compound  space group  case  functional  remark  result
CaPb$_{2}$O$_{5}$  C2/c  -  HSE06  -  theoretical minimum vertical band gap 1.682 eV
Sr$_{4}$ZnO$_{5}$  I4  fixed Ca$_{4}$ZnO$_{5}$ cell  HSE06  -  mean distance to the closest neighbouring atom 2.196 Å; ⟨d⟩ from the Sr site to its 6 NNs 2.400 Å
GaAl$_{5}$P$_{5}$As  P3m1  (0001)-plane biaxial strain: -1.2%  HSE06  -  CBM effective mass 0.32 mₑ
PbTi4O9  C2  -  r²SCAN+rVV10  -  CBM effective mass 4.02 mₑ
Gd$_{3}$AlO  P-4m2  -  HSE12s  -  theoretical band gap E$_{g}$ 0.00 eV
FePt4Ni2Pd  Pm  -  r2SCAN  -  density of states within about 0.2 eV of the Fermi energy 0.769 states/eV per atom; degree of spin polarisation around E$_{F}$ -47.33 %; maximum spin magnetic moment on a single atom 3.343 μ_B
TlAlF$_{6}$  R-3  -  SCAN  -  CBM effective mass 0.69 mₑ
tetragonal tungsten bronze K$_{0.6}$Li$_{0.4}$NbO$_{3}$  P4/mbm  (110)-plane biaxial strain: +3%  HSE06  -  V/N 13.2 Å^3/atom
Ta5MoSi2  P-4m2  -  PET-OMat-S (machine-learned potential)  -  V/N 16.5 Å^3/atom
ZrMo2O8  C2/m  -1.6% uniaxial strain along [001]  HSE06+D3(BJ)  -  theoretical band gap E$_{g}$ 4.32 eV
Ca2SO  Pmma  -  LDA  -  theoretical minimum vertical band gap 0.890 eV
ZrTi$_{2}$N$_{3}$  I4/mmm  -  BLYP  -  V/N 11.0 Å^3/atom
V$_{3}$Co  Pm-3n  -3% strain along [001], no Poisson relaxation  r²SCAN+rVV10  -  theoretical band gap E$_{g}$ 0.00 eV
SrMg2P2O8  P-3  -  MACE-MPA-0 (machine-learned potential)  without LO-TO splitting  top zone-centre optical mode 1129 cm⁻¹
C$_{20}$H$_{10}$N$_{4}$S$_{2}$  P-1  -  rVV10  -  lowest optical phonon frequency at Γ (imaginary shown as negative) 26.33 cm⁻¹
PdPt2SbTe  P21/m  -  HSE06  doubtful: it includes the strain energy of another functional's geometry  E$_{form}$ -0.42 eV per atom
NiFe  Pm-3m  -  HSE06  doubtful: it includes the strain energy of another functional's geometry  E$_{form}$ -0.03 eV per atom
MgMnCo$_{2}$  R-3m  -  PBEsol  doubtful  C$_{33}$ 294.1 GPa; C$_{44}$ 61.51 GPa; ω$_{max}$(Γ) of the simulation cell 377.5 cm⁻¹; maximum spin magnetic moment on a single atom 2.790 μ_B; Poisson's ratio from the Hill-averaged bulk and shear moduli 0.296; longitudinal wave speed c$_{L}$ in a polycrystal 5.962 km s⁻¹
Co4CuSe8  F-43m  +2.4% uniaxial strain along [001], other dimensions held  r2SCAN  -  mean distance to the closest neighbouring atom 2.355 Å; minimum first-shell distance around Cu 2.359 Å; d$_{max}$ from Cu to its first coordination shell 2.359 Å
ordered Zr$_{0.5}$Ti$_{0.5}$PdSi  R3m  (11-20)-plane biaxial strain: +2.4%  LDA  -  harmonic mean of the directional hole effective masses 0.753 mₑ
Sc$_{3}$S  Cmcm  +1.5% uniaxial deformation along [010]  r2SCAN  -  V/N 20.3 Å^3/atom
ordered K$_{0.5}$Na$_{0.5}$Zn$_{0.5}$Cd$_{0.5}$Sb$_{0.5}$P$_{0.5}$  P3m1  -  r2SCAN  -  theoretical minimum vertical band gap 0.569 eV
SrSbAsO6  P-31m  -  HSE06  doubtful: it includes the strain energy of another functional's geometry  E$_{form}$ -1.87 eV per atom
Hf$_{3}$Nb$_{2}$C$_{3}$N$_{2}$  I4/mmm  -  r2SCAN  -  density of states within about 0.2 eV of the Fermi energy 0.318 states/eV per atom; modulus of rigidity (Hill average) 190.1 GPa; polycrystalline Young's modulus (Hill) 464.0 GPa; C$_{11}$ 538.3 GPa; C$_{12}$ 193.6 GPa; C$_{13}$ 118.7 GPa
BaMg$_{5}$Ga$_{2}$  Immm  -  rMS-RPBEl  -  density of states within about 0.2 eV of the Fermi energy 0.398 states/eV per atom
Ag$_{3}$GeF$_{7}$  R3m  -  PET-MAD-S 1.6 (machine-learned potential)  -  modulus of rigidity (Hill average) 15.87 GPa; polycrystalline Young's modulus (Hill) 43.99 GPa; C$_{11}$ 92.91 GPa; C$_{12}$ 51.87 GPa; C$_{13}$ 52.82 GPa; C$_{33}$ 81.58 GPa
Mn$_{6}$BSi$_{2}$  P-62m  alternating spin-up and spin-down (0001) planes  PBEsol  -  V/N 10.4 Å^3/atom
PtSTe  F-43m  -  r2SCAN  -  V/N 25.2 Å^3/atom
PbHgSe$_{2}$  P3m1  -  PBEsol  -  CBM effective mass 0.12 mₑ
Fe$_{2}$NiAl$_{3}$  P4/mmm  -  rev-vdW-DF2+SOC  -  density of states within about 0.2 eV of the Fermi energy 0.790 states/eV per atom; maximum spin magnetic moment on a single atom 0.448 μ_B; maximum absolute m$_{orb}$ over all atomic sites 0.030 μ_B
CoNi3Si8  Cmmm  -  PBEsol  -  V/N 12.8 Å^3/atom
AgScSe$_{2}$  P3m1  -  DD-r²SCANH  -  theoretical minimum vertical band gap 2.437 eV